compound  system  method  remark  transition-state energy referenced to the vapor-phase reactant [eV]
CH3CH2I* → C2H5* + I* step on an Ru(0001) surface pre-dosed with 4.9 C2H5 per nm²  1.02 nm² cell  RPBE//rev-vdW-DF2  the layer has a lower arrangement that the search missed; the program warned about an electronic state; the search may have missed a lower arrangement of the layer; any barrier to entering the layer is left out  1.13